1. PTeO3F3 in No. 9: DD-r2SCANH with spin-orbit coupling theoretical E_g 8.33 eV
2. CrTiOCl7 in No. 44: DFT (PBE) mean atomic volume 41.2 Å^3/atom
3. theta-Al2O3: DFT (PBE) formation energy -2.97 eV atom⁻¹; vs lab value: Al2O3 (α, R-3c): formation enthalpy = -1669.8 kJ/mol, or -3.4613 eV/atom (298 K)
4. Rb3As7 in No. 8: HSEsol theoretical minimum direct band gap 2.40 eV, density 3.64 g/cm³
5. CsLaRhH5 in No. 129: r2SCAN meta-GGA formation energy -0.51 eV atom⁻¹
6. Cd4CoI10 in No. 82: r2SCAN+U (remark: the magnetic order is undecided) largest atom-resolved magnetic moment 2.60 μB, magnetization 0.04 T, energetic preference for ferromagnetism over the lowest-lying alternative ordering 0.0 meV per magnetic atom
7. BaReO3 in No. 201: r2SCAN meta-GGA net spin moment 0.00 μ_B/atom
8. TiRhP in No. 62, without spin polarization: r2SCAN meta-GGA density 7.36 g/cm³, cohesive energy E_c 5.75 eV atom⁻¹, DOS at E_F 0.138 per eV per atom
9. HfPt2 in No. 139: r2SCAN meta-GGA density 18.33 g/cm³, energy relative to competing phases 66 meV atom⁻¹, cohesive energy E_c 7.02 eV atom⁻¹, DOS at E_F 0.51 per eV per atom
10. KB2F7 in P212121: r2SCAN meta-GGA mean atomic volume 13.6 Å^3/atom
11. SbSeBr in No. 62: r2SCAN+rVV10 density 5.37 g/cm³, energy relative to competing phases -38 meV atom⁻¹, cohesive energy E_c 2.82 eV atom⁻¹; vs lab value: density = 5.57 g/cm³ (298 K, X-ray)
12. Co3BeP2 in No. 19: r2SCAN meta-GGA net spin moment 0.00 μ_B/atom
13. LuInN2 in I41/amd: HSEsol mean atomic volume 12.7 Å^3/atom
14. Ta2ReCo in Fm-3m: r2SCAN meta-GGA formation energy -0.32 eV atom⁻¹
15. Pb3SiO5 in No. 146: r2SCAN+rVV10 mean atomic volume 15.6 Å^3/atom
16. Zr2CBr2 in R-3m: r2SCAN+rVV10 density 5.86 g/cm³, energy relative to competing phases -119 meV atom⁻¹, cohesive energy E_c 5.99 eV atom⁻¹, DOS at E_F 0.23 per eV per atom
17. K3Fe2Si2O8 in No. 81: DFT (PBE) density 2.84 g/cm³, energy relative to competing phases 36 meV atom⁻¹, cohesive energy E_c 5.13 eV atom⁻¹, DOS at E_F 0.68 per eV per atom
18. CsNbTe3 in No. 20: r2SCAN meta-GGA net spin moment 0.00 μ_B/atom
19. cubic SrMoO3, double counting: following, kelvin: 600: PBEsol+DMFT at 600 K minimum of the magnetic-ion character at the VBM and at the CBM (DMFT, 0 if gapless or if the gap is set by a wide band) 0.0 %
20. Cs2CaThO4 in No. 58: r2SCAN meta-GGA high-frequency dielectric constant ε_∞ (r2SCAN) 3.67
21. AgNiF3 in No. 140: r2SCAN meta-GGA largest atom-resolved magnetic moment 1.69 μB, magnetization 0.00 T, energetic preference for ferromagnetism over the lowest-lying alternative ordering -86 meV per magnetic atom
22. Li2BeSiS4 in I-4: r2SCAN meta-GGA formation energy -1.23 eV atom⁻¹
23. HoRhPb in P-62m: DFT (PBE) (remark: 4f levels left out) theoretical E_g 0.00 eV
24. MgSb2O6 in No. 162: r2SCAN+U density 5.75 g/cm³, energy relative to competing phases 72 meV atom⁻¹; vs lab value: MgSb2O6 (bystromite, P42/mnm): density = 5.7 g/cm³